| compound | symmetry | case | functional | result |
|---|---|---|---|---|
| Lu2Sc2C3 | I2_13, #199 | temperature: 600, bands: hse06, carriers: holes, doping: 19 | strained cells' levels (r2SCAN, without spin-orbit coupling) | valence-band deformation potential 1.6 eV |
| Mg6NiO8 | Fm-3m, #225 | - | r2SCAN+U | shear modulus G 116 GPa; E 279 GPa |
| Sc4Hf2Tc3Al3(01-11) surface | P-3m1, #164 | - | r2SCAN | surface energy γ 2.0 J/m^2 |
| ZnThN2 | R-3m | temperature: 300 | HSE06 | phonon thermal conductivity along c at 300 K from Boltzmann transport calculations with the HSE06 hybrid functional 23.00 W m-1 K-1 |
| Cd2OS | I-42d, #122 | - | HSE06 | formation energy -0.9 eV per atom |
| rhombohedral perovskite BiAlO3 | - | gap: HSE06 | MPB, on r2SCAN with the gap of HSE06 | shortest wavelength with anomalous dispersion in a waveguide 622 nm |
| MoGeSi | P4/nmm, #129 | - | r2SCAN, with independent particles | film extinction coefficient at 365 nm 3.24; optical constant n of the film at a wavelength of 365 nm 4.16 |
| ZnV4O11 | C2/m | (100) surface | r2SCAN | surface energy γ 0.3 J/m^2 |
| delafossite CuScO2 | R-3m | element: Cu | PBEsol+U+V (U and V by linear response) | PBEsol+U+V max. site moment 0.00 μ_B |
| Bi5Sb3C6H12Te10Cl4 | P1, #1 | - | rev-vdW-DF2 | net magnetization 0.0 Bohr magnetons per atom |
| CoNi2Pt | P4/mmm, #123 | - | r2SCAN | crystal density 12.84 g/cm³; decomposition energy (negative if stable) 14 meV atom⁻¹; cohesive energy 5.02 eV per atom; electronic density of states at the Fermi level N(EF) 0.90 per eV per atom |
| AlReO4 | C2/m, #12 | - | r2SCAN | formation energy -2.4 eV per atom |
| wolframite-type ScTaO4 | P2/c | - | r2SCAN | εs 22 |
| ordered Mg0.75Hg0.25Po | Pmn2_1, #31 | - | r2SCAN+rVV10 | net magnetization 0.0 Bohr magnetons per atom |
| BaCu3Te3 | P63/m | - | r2SCAN+rVV10 | crystal density 6.11 g/cm³; decomposition energy (negative if stable) 72 meV atom⁻¹; cohesive energy 3.75 eV per atom; electronic density of states at the Fermi level N(EF) 0.50 per eV per atom |
| Ti3V2O11 | C2/c, #15 | - | r2SCAN+U | shear modulus G 93 GPa; E 237 GPa |